DFT results

| Formula | Case | Theory | Remark | Initial-state ΔBE(O 1s) vs. the O mean in the defect-free film [eV] | Initial-state ΔBE(O 1s) vs. the same atom without the defect [eV] |
|---|---|---|---|---|---|
| amorphous InGaZnO4 | O atom (bonded to 1 In and 3 Zn; 3.57 Å from the defect) at interstitial H (charge -1; as a hydroxyl; nearest metals Zn at 2.4 Å, Zn at 2.5 Å, Zn at 2.6 Å, In at 2.6 Å and Ga at 2.8 Å) | DFT (r2SCAN) | not checked against measurements; a learned potential made the glass; it may ionize in a larger cell; metals trap two of the electrons, and in HSE06 such forms are almost never as stable as charge +1; without the cell's charged background, about 0.2 eV higher per unit of positive charge; with the core hole its sign may differ | -0.03 | 0.09 |